trigonal Hf$_{2}$Pt$_{3}$Se$_{10}$ [P$\bar{3}$m1, no. 164] by DFT-PBE (remark: doubtful: it includes the strain energy of another functional's geometry) => formation energy from the elements -0.76 eV/atom
Ba2SnTiO6 [P4mm] by MACE-MPA-0 (machine-learned potential) => formation energy from the elements -2.78 eV/atom
tetragonal Mg$_{6}$AuAg [P4/mmm, no. 123] by LAK (remark: doubtful: it includes the strain energy of another functional's geometry) => formation energy from the elements -0.16 eV/atom
In3Ga2AlP6 [P3m1] by DFT-PBEsol => formation energy from the elements -0.29 eV/atom
trigonal CdHgSeTe [P3m1, no. 156] by DFT-PBEsol => formation energy from the elements -0.28 eV/atom
tetragonal GeBiInS$_{4}$ [I$\bar{4}$m2, no. 119] by DFT (LDA) => formation energy from the elements -0.39 eV/atom
trigonal Sn$_{2}$GeSi [P3m1, no. 156] by DFT-PBEsol => formation energy from the elements 0.09 eV/atom
rhombohedral Y$_{2}$Sc$_{2}$InN$_{5}$ [R3m, no. 160] by PET-OMat-S+D3(BJ) (machine-learned potential) => formation energy from the elements -1.56 eV/atom
orthorhombic MoZrS$_{4}$ [Cmmm, no. 65] by PBEsol+SOC (remark: doubtful: it includes the strain energy of another functional's geometry) => formation energy from the elements -0.91 eV/atom
trigonal Zr$_{2}$SSe$_{3}$ [P3m1, no. 156] by DFT (LDA) (remark: doubtful: it includes the strain energy of another functional's geometry) => formation energy from the elements -1.50 eV/atom
tetragonal BaCaZr$_{2}$O$_{6}$ [P4/mmm, no. 123], P4/mmm (form 2) before relaxation by SevenNet-0 (machine-learned potential) => formation energy from the elements -3.18 eV/atom
IrPtSi2 [Pmn21] by r²SCAN+rVV10 (remark: doubtful: it includes the strain energy of another functional's geometry) => formation energy from the elements -0.78 eV/atom